Crystal, Symmetry, Theory, Lowest zone-centre optic mode frequency (negative when imaginary) [cm⁻¹]
VPb2I6, C2/m, r2SCAN+rVV10, 14.20